First-principles data

Compound & Symmetry & System & Method & Remark & Result \\
\hline
VMo4 & C2/m & (001) surface, 8.0 Å film & r2SCAN+SOC & - & surface energy γ 3.39 J m-2 \\
Sc4GeTeSe2 & P2/m & neutral Sc vacancy (next to 2 Ge, 3 Se and 1 Te), 32-atom cell, from the pure elements & DFT-PBEsol & - & E$_{form}$ 2.47 eV \\
ZrCoSi$_3$ & No. 65 & - & DFT-HSE06 & - & calculated bandgap 0.00 eV \\
AgPbAsS3 & P21/c & (001) surface, 10.9 Å film & DFT-PBEsol & - & ionisation energy 5.43 eV \\
KNaSr$_2$Br$_6$ & No. 146 & - & DFT-PBEsol & - & K$_0$ 19 GPa \\
LiUN$_2$ & No. 141 & - & PBEsol+SOC & doubtful & electronic DOS in a window of about ±0.2 eV centered on the Fermi energy 1.139 states/eV per atom; largest local spin magnetic moment μ$_{spin}$ 0.590 Bohr magnetons; magnitude of the largest atomic orbital magnetic moment 0.647 Bohr magnetons \\
CsAcS$_2$ & No. 160 & neutral V$_{\mathrm{S}}$ (site 2 of 2), 28-atom cell, from the pure elements & DFT-r2SCAN & - & E$_{form}$ 5.22 eV \\
SnGe$_2$Si$_5$ & No. 121 & - & DFT-r2SCAN & - & hole effective mass (harmonic mean over directions) 0.163 m_e; median energy of optical transitions 3.863 eV \\
Ru2CoCu & P-6m2 & (11-20) surface, 3.9 Å film & DFT-HSE06 & - & work function φ 4.15 eV \\
NbSn$_3$S$_7$Se & No. 156 & - & DFT (LDA) & - & electronic DOS in a window of about ±0.4 eV centered on the Fermi energy 0.206 states/eV per atom \\
Ca2MgAg4Al3 & P-4m2 & - & DFT-PBEsol & - & K$_0$ 60 GPa \\
BeZn3SeTe3 & Cm & - & PBEsol+D3(BJ)+U & - & calculated minimum direct band gap 1.132 eV \\
RbNaZnS2 & C2/c & (100) surface, 10.1 Å film & DFT (LDA) & - & electron affinity 3.49 eV \\
CoAlCl$_6$ & - & Zn$_{\mathrm{Co}}$ in a sheet, 1 in 4 & DFT-PBEsol & doubtful & work function φ 7.04 eV \\
In$_4$Al$_2$N$_5$As & No. 8 & neutral V$_{\mathrm{In}}$ (site 1 of 4), 36-atom cell & DFT-r2SCAN & - & mean outward displacement of first-shell atoms from the defect site 0.379 angstrom; maximum atomic displacement in the host lattice 0.760 angstrom \\
(001) Co$_4$Ni surface & No. 71 & 6.1 Å film & PBEsol+DMFT & - & largest long-lived d-shell local moment in the paramagnetic state 1.295 Bohr magnetons; largest instantaneous d-shell magnetic moment 1.780 Bohr magnetons; quasiparticle mass enhancement factor m*/m$_b$ 2.935 \\